According to PBEsol, Mg3ZnSe4 in #166 has an effective mass of electrons of 0.26 m_0. According to HSE06, ZrCoNiSi2 in #119 has a total magnetic moment per atom of 0.33 Bohr magnetons per atom. According to HSE06+D3(BJ), BiIn2ScTe6 in #8 has a ΔEf of -0.57 eV per atom. At the r2SCAN+D3(BJ) level, YClBr2 in #12 shows a computed energy band gap of 4.31 eV. According to r²SCAN, InAl3P3As in #25 (+1.5% biaxial strain in (001), no Poisson relaxation) (remark: without LO-TO splitting) has an ω_max(Γ) of 433 1/cm. At the r²SCAN level, Ni2MoWGe4Si4 in #21 (remark: without LO-TO splitting) shows an ω_max(Γ) of 354 1/cm. At the PET-OMat-S (machine-learned potential) level, Pb3HgSnS5 in R3m (remark: doubtful: the cell is unstable against strain in DFT) shows an elastic constant C11 of -127.2 GPa, an elastic constant C12 of 249.4 GPa, an elastic constant C13 of 43.13 GPa, an elastic constant C33 of 75.65 GPa and an elastic constant C44 of -269.2 GPa. At the PBEsol level, Mg3Nb2O8 in #12 (uniaxially strained by -3% along [001]) shows an E_strained − E_unstrained of 4.673 meV atom⁻¹ and a uniaxial stress (tension positive) of -4.182 GPa. At the vdW-DF-cx level, Ta2Nb2CN3 in #25 shows a ΔEf of -1.29 eV per atom. At the LDA level, RbKAuBi in #11 shows a volume per atom of 33.4 Å^3/atom. According to r²SCAN, Ag2GeTe2Se in #36 has a volume per atom of 29.4 Å^3/atom. At the HSE06 level, AlBP2 in #160 shows a computed energy band gap of 1.35 eV. At the PBEsol level, AuSn2 in #140 shows a mean density of states in a window of roughly ±0.2 eV centred on EF of 0.404 states/eV per atom. According to WC, Y3Ru2Ag in #123 has a mean density of states in a window of roughly ±0.4 eV centred on EF of 0.539 states/eV per atom. According to rVV10, Bi4S4I3Cl in #8 has a lowest Γ-point phonon frequency excluding acoustic modes (imaginary reported as negative) of 18.69 1/cm. According to PBEsol, Mg3Te2S in Cc (at 1.5 GPa) has a lowest Γ-point phonon frequency excluding acoustic modes (imaginary reported as negative) of 37.28 1/cm, a mean high-frequency relative permittivity of 5.323 and a mean long-wavelength refractive index of 2.307.